compound  space group  system  method  Cl adsorption energy from a machine-learned potential (structure relaxed with the same potential) [eV]  OH adsorption energy from relaxation with a machine-learned potential [eV]  chlorine adsorption energy minus OH adsorption energy, relaxed and evaluated with a machine-learning interatomic potential [eV]
Cu5Be2In  P4/mmm  (001) surface  learned potential, on a structure that it relaxed and DFT didn't  -1.28  -0.06  -1.22
MnCu₃Be₄ (110) surface  Im-3m, No. 229  -  learned potential, on a structure that it relaxed and DFT didn't  -1.54  -1.36  -0.18